We ran LAK on r²SCAN geometries on a Zn atom (bonded to 4 O; to 5 O without the defect; 3.99 Å from the defect) at an O vacancy (charge 0; the missing O was bonded to 2 In, 1 Ga and 1 Zn; nearest metals Zn at 1.4 Å, In at 2.3 Å, In at 2.4 Å, Ga at 2.4 Å and Zn at 3.5 Å) in amorphous In-Ga-Zn-O (In:Ga:Zn = 2:1:1) (remark: such values missed their lab check; a learned potential made the glass; it may ionize in a larger cell; the sign means little, as η is near 1) and found that its quadrupole coupling C_Q of ⁶⁷Zn is -24.9 MHz.
We ran HSE06 on r²SCAN geometries on a Zn atom (bonded to 4 O at 1.93 to 2.04 Å) (the lower in coupling of 2 such) in amorphous Ga-Zn-O with Ga:Zn = 1:5 (pristine structure from quench run 2) (remark: such values missed their lab check; a learned potential made the glass) and found that its quadrupole coupling C_Q of ⁶⁷Zn is 9.8 MHz.